Calculated properties

Within PET-OMat-S (machine-learned potential), trigonal Cd3S2Se [P3m1, no. 156] is found to have a G_Hill of 16.80 GPa, an isotropic Young's modulus in the Voigt–Reuss–Hill (VRH) scheme of 45.31 GPa, an elastic stiffness coefficient c11 of 77.03 GPa, an elastic stiffness coefficient c12 of 38.13 GPa, an elastic stiffness coefficient c13 of 33.52 GPa and an elastic stiffness coefficient c33 of 83.48 GPa.
Within HSE06@PBE, monoclinic SiGe5N8 [Pm, no. 6] ((001) plane strained biaxially by +1.6%) is found to have a calculated direct band gap of 3.840 eV.
trigonal LiCu3In2 [P-3m1, no. 164] was studied in PET-MAD-S 1.6 (machine-learned potential), where its bulk modulus equals 64 GPa.
Within rev-vdW-DF2, trigonal In3B3N4P2 [P3m1, no. 156] is found to have a near-Fermi-level density of states (DOS, window half-width ≈ 0.4 eV) of 0.288 states/eV per atom.
monoclinic K2CoI4 [P21/m, no. 11] ((001) plane strained biaxially by -0.8%) was studied in DFT (PBEsol) (remark: doubtful), where its directional harmonic mean hole mass ⟨1/mh*⟩⁻¹ equals 2.661 m0.
Within DFT (PBE), hexagonal PrFe5Ge [P63/mmc, no. 194] is found to have a ΔEf of -0.02 eV atom⁻¹.
Ti2NbN3 [P-3m1] (-0.5% biaxial strain in the (0001) plane) was studied in DFT (PBE), where its lattice parameter a equals 3.021 angstrom, its c-axis length equals 7.536 angstrom, its density ρ equals 6.429 g/cc, its average nearest-neighbour interatomic distance equals 2.133 angstrom, its min. Nb–1NN distance equals 2.200 angstrom and its maximum first-shell bond length around niobium equals 2.200 angstrom.
TiSi2-type RuAl2 (+1% uniaxial strain parallel to [100]) was studied in r2SCAN meta-GGA, where its energy relative to the unstrained structure equals 1.350 meV atom⁻¹ and its uniaxial stress (tension positive) equals 3.248 GPa.